## FeCuN in P4/nmm, at 8 GPa
TPSS results
net magnetization: 0.83 μB/atom

## Fe7Co in No. 166
SCAN+rVV10 results
net magnetization: 2.51 μB/atom